Calculations on the complex formed by an O self-interstitial and an O self-interstitial in monoclinic HfZrO4 (#7) (polar orthorhombic phase, Hf and Zr in alternate (001) planes, charge +1, spin 1/2, about C1 symmetry, nucleus: O with 1 O at 1.32 Å, 1 Zr at 2.18 Å and 1 Hf at 2.19 Å, part of the defect and with the most spin) with PBEsol on HSE06 geometries (remark: this charge is never the stable one; the sign means little, as η is near 1) yield an eQV_zz/h at the ¹⁷O nucleus of 10.7 MHz.
With CCSD(T)//ωB97X-D3(BJ), we obtain for the gas-phase dissociative ionization e⁻ + FeS → Fe⁺ + S + 2 e⁻ (remark: not checked against measurements; a large triples correction; a ground state's spin is unsure) a thermochemical threshold at 0 K of 10.93 eV.